Calculated properties

1. AlGaAsSb in R3m: DFT-LDA (remark: doubtful: it includes the strain energy of another functional's geometry) ΔEf -0.21 eV per atom
2. Ba2SrMgZn2Se6 in C2/m: r2SCAN meta-GGA ΔEf -1.70 eV per atom
3. Zr2CuB2 in Cmmm: DFT-LDA (remark: doubtful: it includes the strain energy of another functional's geometry) ΔEf -0.64 eV per atom
4. Ca2LiO2Br in R-3m: SevenNet-0 (machine-learned potential) ΔEf -2.40 eV per atom
5. KIrSe2 in R-3m: WC (remark: doubtful: it includes the strain energy of another functional's geometry) ΔEf -0.64 eV per atom
6. Mo2TiTe6 in R-3: BEEF-vdW ΔEf -0.26 eV per atom
7. GaAl3N3Sb in P3m1: BEEF-vdW ΔEf -0.88 eV per atom
8. Ca3Lu4O9 in R32: HSE06 hybrid DFT ΔEf -3.32 eV per atom